Calculated properties

compound; symmetry; theory; number of electrons in occupied 2p states per C atom; occupied C 2p band centre relative to the VBM [eV]; number of electrons in occupied 3p states per S atom; occupied S 3p band centre relative to the VBM [eV]; number of electrons in occupied 3p states per Cl atom; occupied Cl 3p band centre relative to the VBM [eV]
C28H32ClCuN8S4; I-4; r²SCAN+rVV10; 2.7; -5.75; 4.4; -2.74; 5.6; -2.34